Computed values

Crystal; Space group; Case; Functional; Average volume per atom [A^3/atom]
trigonal CrGa₂S₄; P3̄m1, no. 164; -1.5% biaxial strain in the (0001) plane; r²SCAN+rVV10; 19.8
tetragonal BCu₂GaS₄; I4̄, no. 82; +1.5% uniaxial strain along [100]; r2SCAN meta-GGA; 16.3
orthorhombic Al₂NP; Pmn2₁, no. 31; +1.5% biaxial strain in the (001) plane; rMS-RPBEl; 15.2
cubic F₆LiRb₂Sc; Fm3̄m, no. 225; -; PET-OMat-S (machine-learned potential); 15.1
cubic AlHfNiRu; F4̄3m, no. 216; -; HSE06 hybrid DFT; 14.5
In3Al2P5; I-4m2; -; HSE06 hybrid DFT; 23.5
cubic MgSrTl₂; Fm3̄m, no. 225; -; DFT (PBEsol); 27.5
tetragonal ordered PbSe₀.₅Te₀.₅; P4/nmm, no. 129; +0.8% biaxial strain in the (001) plane; DFT (PBEsol); 31.5